Compound	Symmetry	Functional	Volumetric mass density [g/cc]	Energy relative to the most stable decomposition products [meV atom⁻¹]
ZnPtV2O8	C2/m	r²SCAN+U	5.55	8